First-principles data

1. Y2O2(CO3) in #15: r2SCAN+D4 magnetization M 0.00 μB per atom
2. LiBaTeF in P4/nmm: r2SCAN+rVV10 magnetization M 0.00 μB per atom
3. Y2Ta3Ge4 in #14: r²SCAN magnetization M 0.00 μB per atom
4. NaCl-type LuH: r²SCAN magnetization M 0.00 μB per atom